Simulation summary

Q: What does r2SCAN+rVV10 give for one NH3 molecule in amorphous SiOCN with 11% H (modelled as Si40O40N18C10H14) (at one cell's bottleneck, in a ring of 8 Si, 2 C, 1 N and 5 O atoms, centred 2.22 Å from the nearest atom of the undisturbed glass, closest contact H to N 1.91 Å) (remark: the glass is a bond-switching model)?
A: The length of the hop over the barrier is 2.1 Å, the largest net move of an atom of the glass in the hop over the barrier is 1.9 Å, the barrier of that single hop from its shallower side (at coarser settings) is 0.07 eV and the barrier of that single hop from its deeper side (at coarser settings) is 0.80 eV.